First-principles data

Calculations on the (0001) surface of Pd3Ni in P63/mmc (4.4 Å film) with DFT-LDA yield a magnetization M of 0.49 μB/atom.

With DFT (PBEsol), we obtain for As substituting for Pd in PdNiGe in P4/nmm (1 in 8) an average DOS within approximately ±0.4 eV of the Fermi level of 0.357 states/eV per atom.

Calculations on the (10-10) surface of rubidium iron molybdenum oxide RbFeMo<sub>2</sub>O<sub>8</sub> in P-3 (14.8 Å film) with DFT (PBEsol) (remark: not the ground state) yield an ionisation energy of 5.41 eV.

As measured, ZrSe2 (1T, P-3m1) has a band gap of 1.1 eV. Calculations on the zirconium selenide ZrSe<sub>2</sub> in P6<sub>3</sub>mc with rev-vdW-DF2 yield a computed band gap E<sub>g</sub> of 0.33 eV.

Calculations on neutral interstitial P in rubidium palladium phosphide Rb<sub>2</sub>PdP<sub>2</sub> in Cmcm (30-atom cell, from the pure elements) with DFT-LDA (remark: doubtful: it includes the strain energy of another functional's geometry) yield a ΔE<sub>f</sub> of 0.10 eV.

With r2SCAN+D3(BJ)-ATM, we obtain for Ga on the Zn site in intermetallic La<sub>6</sub>Ru<sub>2</sub>Zn in C2/m (1 in 4) an average DOS within approximately ±0.4 eV of the Fermi level of 0.948 states/eV per atom.

With r2SCAN meta-GGA, we obtain for the (110) surface of intermetallic V<sub>4</sub>Fe<sub>5</sub>Al in P4/mmm (6.0 Å film) (remark: doubtful) a vacuum work function of 4.67 eV.

Calculations on intermetallic SrSc<sub>2</sub>In<sub>3</sub> in P4/mmm with GAM yield an average DOS within approximately ±0.2 eV of the Fermi level of 0.701 states/eV per atom.

With r2SCAN meta-GGA, we obtain for the (100) surface of lead titanium oxide PbTi<sub>2</sub>O<sub>5</sub> in Pmmn (7.4 Å film) an E<sub>surf</sub> of 0.74 J/m^2.

With DFT (PBEsol), we obtain for the (010) surface of cobalt silicide Co<sub>3</sub>Si in Cmcm (11.0 Å film) an E<sub>surf</sub> of 2.96 J/m^2.

With r2SCAN meta-GGA, we obtain for the nickel molybdenum germanide Ni<sub>2</sub>MoGe<sub>3</sub> in Pmc2<sub>1</sub> an enthalpy of formation of -0.22 eV/atom.

With r2SCAN meta-GGA, we obtain for Al on the Pt site (4-fold site) in intermetallic Ba<sub>2</sub>Pt<sub>3</sub>AuGa<sub>4</sub> in P-4m2 (1 in 12) an average DOS within approximately ±0.4 eV of the Fermi level of 0.519 states/eV per atom.

Calculations on the (101) surface of vanadium molybdenum oxide V<sub>2</sub>MoO<sub>6</sub> in P4<sub>2</sub>/mnm (8.1 Å film) with HSE06 hybrid DFT (remark: doubtful: it includes the strain energy of another functional's geometry) yield an E<sub>surf</sub> of 0.47 J/m^2.

Calculations on the (10-10) surface of intermetallic LuAuIn in P-62m (13.3 Å film) with DFT (PBEsol) yield a vacuum work function of 3.87 eV.

Calculations on ZnAgCuSiTe<sub>4</sub> in C2 with B3PW91 yield a computed band gap E<sub>g</sub> of 1.33 eV.

Calculations on a neutral Ge monovacancy in Nb<sub>2</sub>BGe in P6<sub>3</sub>/mmc (32-atom cell, from the pure elements) with PET-OMAD-S (machine-learned potential) yield a ΔE<sub>f</sub> of 2.48 eV.

With HSE06 hybrid DFT, we obtain for ordered In<sub>0.2</sub>Al<sub>0.8</sub>P<sub>0.4</sub>As<sub>0.6</sub> in Imm2 a V/N of 22.9 Å³/atom.

With DFT (PBEsol), we obtain for the (100) surface of ordered CdSn<sub>0.5</sub>Ge<sub>0.5</sub>P<sub>2</sub> in I-4 (11.6 Å film) an E<sub>surf</sub> of 0.73 J/m^2.

With HSE06 hybrid DFT, we obtain for the (010) surface of RbNa4I5 in C2/m (4.6 Å film) an E<sub>surf</sub> of 0.14 J/m^2.

With r2SCAN+SOC, we obtain for the (10-10) surface of intermetallic Sc<sub>3</sub>Pt<sub>2</sub>Ga<sub>3</sub> in P-62m (6.1 Å film) an E<sub>surf</sub> of 1.70 J/m^2.

Calculations on Ba substituting for Sr (16-fold site) in Sr2Pd5P2 in P4/mmm (1 in 8) with r2SCAN meta-GGA yield an average DOS within approximately ±0.4 eV of the Fermi level of 0.394 states/eV per atom.

Calculations on an atomically thin sheet of tin copper oxide Sn<sub>3</sub>CuO<sub>4</sub> with HISS yield an average DOS within approximately ±0.4 eV of the Fermi level of 0.082 states/eV per atom.

Calculations on Pt on the Si site in SiN<sub>2</sub> in Pa-3 (25% Pt) with revM11 yield a computed largest spacing between adjacent energy levels near the Fermi level of 9.397 eV and a computed occupied-unoccupied gap of 9.397 eV.

With PET-OMat-S (machine-learned potential), we obtain for the titanium vanadium oxide TiV<sub>3</sub>O<sub>8</sub> in Immm an E<sub>mix</sub> (ref. VO<sub>2</sub> and TiO<sub>2</sub>, both P42/mnm) of 10.41 meV per atom.